First-principles data

Q: What does vdW-DF2 give for TiNbMoCu (Pmmm)?
A: The density of electronic states g(E) within roughly 0.4 eV on either side of the Fermi level is 0.965 states/eV per atom.

Q: What does GGA-PBEsol give for ordered In0.5Ga0.5S0.5Te0.5 (Ima2) (at 3 GPa)?
A: The volume per atom is 23 Å^3/atom.

Task: estimate the HSE06+D3(BJ) result for ordered Ga0.625Al0.375Te0.375Se0.625 (P3m1) (+1.2% shear strain between [11-20] and [1-100]).
Answer: computed direct band gap 1.289 eV

Task: estimate the GGA-PBEsol result for Pb2ScBiO6 (Fm-3m) (on the lattice of Pb2ScNbO6).
Answer: computed band-gap energy 2.3 eV

Q: What does GGA-PBEsol give for Ga2Al5As4Bi3 (R3m) (remark: without LO-TO splitting)?
A: The maximum zone-center phonon frequency (no LO-TO splitting) is 352 cm⁻¹.

Task: estimate the r²SCAN result for Pd2Ni (Pnma) (spins ferromagnetic) (remark: doubtful).
Answer: total magnetic moment per atom 0.5 μB per atom

Task: estimate the SevenNet-l3i5 (machine-learned potential) result for Cd3Hg3TeS3Se2 (Cm).
Answer: formation energy per atom -0.4 eV atom⁻¹

Q: What does rev-vdW-DF2 give for C26H12F6P2S4 (P-1)?
A: The hole effective mass (harmonic mean over directions) is 3.104 mₑ.

Task: estimate the GGA-PBEsol result for TaMnIrRh (I-4m2).
Answer: volume per atom 14 Å^3/atom

Task: estimate the HSE result for IGZO (R3m) (+3% biaxial strain in the (11-20) plane, other dimensions held).
Answer: computed band-gap energy 2.6 eV
Measurements on unstrained InGaZnO4 (R-3m) find a band gap of 3.5 eV (single crystal).

Task: estimate the r²SCAN result for BaZn2O3 (Immm).
Answer: isotropic aggregate V_S 2.908 km s⁻¹ and Debye characteristic temperature from elastic data 408.9 K

Q: What does LDA give for CsRbZnFeH6 (P3m1)?
A: The CBM effective mass is 1.69 mₑ.